| compound | symmetry | case | functional | remark | result |
|---|---|---|---|---|---|
| hexagonal Cu1 Gd1 O2 | #194 | -3% biaxial strain parallel to (0001), zero out-of-plane strain | PBEsol+SOC | - | maximum site-projected spin moment 6.711 Bohr magnetons; maximum absolute m_orb over all atomic sites 0.023 Bohr magnetons |
| cubic Al2 Ir1 Pt1 | #225 | - | DFT (LDA) | doubtful: the cell is unstable against strain in DFT | C11 154.8 GPa; C12 270.7 GPa; C44 111.1 GPa |